Cd₄SeTe₃ in P3m1, #156, -2% biaxial strain in the (0001) plane | GGA-PBE (remark: doubtful: the gap is so narrow that the bands may be inverted) | directionally averaged hole effective mass (harmonic mean) 0.117 m₀
Ni₃Cu₃Sn₂ in Pm, #6 | GGA-PBEsol | lattice parameter a 5.271 Å | cell parameter along the b axis 4.248 Å | lattice constant c 5.322 Å | mass per unit volume 9.615 g cm⁻³ | mean nearest-neighbour (NN) spacing 2.540 Å | lattice angle β of the conventional cell 118.9 deg
rock-salt TiN in Fm-3m | GGA-PBE | mass per unit volume 5.366 g cm⁻³ | mean nearest-neighbour (NN) spacing 2.123 Å | lattice parameter a 4.247 Å | ⟨dNN⟩ (N site, 6-fold coordination) 2.123 Å [measured: density 5.44 g/cm³ (cubic, theoretical (X-ray) density), a = 4.244 Å]
Pd₃AgCu₂Sn₂ in Pm, #6, +1.6% biaxial strain in the (001) plane | GGA-PBE (remark: doubtful) | shortest Cu–X distance (X in the first shell) 2.730 Å
hexagonal GST225, -2% biaxial strain in the (0001) plane | HSE06 | calculated minimum direct band gap 0.510 eV [measured: unstrained Ge2Sb2Te5 (hexagonal, P-3m1): optical gap 0.5 eV]
NbWMo₂Se₈ in Imm2, #44 | r²SCAN (remark: doubtful: it includes the strain energy of another functional's geometry) | ΔEf -0.74 eV/atom
SnGeO4 in P2/c, +2% biaxial strain in the (001) plane | revPBE | calculated minimum direct band gap 1.038 eV
CdSiN₂ in P3m1, #156, on the lattice of ZnSiN2 | GGA-PBE | mean nearest-neighbour (NN) spacing 1.771 Å | ⟨dNN⟩ (Cd site, 4-fold coordination) 2.072 Å
K2HI in P4/mmm, at 1 GPa | GGA-PBE | electron band mass 0.47 m₀
KTiH₃ in Pm3̄m, #221 | PET-OMat-S (machine-learned potential) (remark: not the ground state) | Debye characteristic temperature from elastic data 484.1 K
Re₂S₃Te in P3m1, #156 | GGA-PBE | density of states N(E) averaged over approximately EF ± 0.2 eV 0.667 states/eV per atom | spin polarisation near the Fermi level 22.25 % | largest single-site spin moment (m_max) 0.503 Bohr magnetons
alpha-quartz-type gallium(III) arsenate | GGA-PBE (remark: doubtful: it includes the strain energy of another functional's geometry) | ΔEf -1.38 eV/atom [measured: formation enthalpy -240.6 kcal/mol, or -1.739 eV/atom (298 K)]